First-principles data

Within DFT (PBE), Co4HfZrSi4 [Cmmm] is found to have a density of states within about 0.4 eV of the Fermi energy of 0.583 states/eV per atom, a Hill shear modulus of 108.6 GPa and a modulus of elasticity (Hill average) of 273.2 GPa.
Within DFT (PBEsol), AgCuSn [I4/mmm] is found to have a density of states within about 0.4 eV of the Fermi energy of 0.333 states/eV per atom.
Within DFT (r2SCAN), a neutral B interstitial defect in hcp hafnium (36-atom cell) is found to have a density of states within about 0.4 eV of the Fermi energy of 0.748 states/eV per atom.
Within DFT (r2SCAN), a Hg-for-Al substitution (next to 8 Rh) in IrRh$_4$Al$_5$ [P4/m] (1 in 15) is found to have a density of states within about 0.4 eV of the Fermi energy of 0.229 states/eV per atom.
CsCl-type SrCd was studied in DFT (r2SCAN), where its density of states within about 0.4 eV of the Fermi energy equals 0.704 states/eV per atom.
Within DFT (LDA), a Hf-for-Zr substitution in Zr$_3$C$_2$ [R$\bar{3}$c] (8.33% Hf) is found to have a density of states within about 0.4 eV of the Fermi energy of 0.607 states/eV per atom.
Within rVV10, MnTaSe$_2$Te$_2$ [P$\bar{6}$m2] (remark: not the ground state) is found to have a density of states within about 0.4 eV of the Fermi energy of 0.662 states/eV per atom, a spin polarization P close to the Fermi level of -7.50 % and a largest atomic spin magnetic moment of 2.688 μ_B.
A neutral Pt-on-Se antisite (site 2 of 2) in Pt3S2Se4 [P-3m1] (36-atom cell) was studied in GFN1-xTB (tight binding), where its density of states within about 0.4 eV of the Fermi energy equals 0.290 states/eV per atom.
Within DFT (r2SCAN), a Se-for-Sb substitution (next to 1 Cd and 3 Sn) in CdSnSb$_2$ [R3m] (1 in 14) is found to have a density of states within about 0.4 eV of the Fermi energy of 0.247 states/eV per atom.
A neutral Al-on-Ga antisite in GaAlNAs [R3m] (28-atom cell) was studied in PBE+D3, where its density of states within about 0.4 eV of the Fermi energy equals 0.157 states/eV per atom.
Within BLYP, WSiC$_2$ [P6$_3$mc] is found to have a density of states within about 0.4 eV of the Fermi energy of 0.402 states/eV per atom.
Within DFT (PBEsol), HfTiN$_2$ [C2] is found to have a density of states within about 0.4 eV of the Fermi energy of 0.402 states/eV per atom.
CrMoN$_2$ [P6$_3$/mmc] was studied in LAK, where its density of states within about 0.4 eV of the Fermi energy equals 0.654 states/eV per atom.
Within rev-vdW-DF2, TiVSi$_4$ [P2/c] is found to have a density of states within about 0.4 eV of the Fermi energy of 0.388 states/eV per atom.
A vanadium-for-Nb substitution in Ta$_3$NbC$_4$ [Pm$\bar{3}$m] (1 in 4) was studied in DFT (PBE), where its density of states within about 0.4 eV of the Fermi energy equals 0.361 states/eV per atom.
Within DFT (PBE), an isolated sheet of TaNbSn$_4$Se$_{12}$ is found to have a density of states within about 0.4 eV of the Fermi energy of 0.283 states/eV per atom.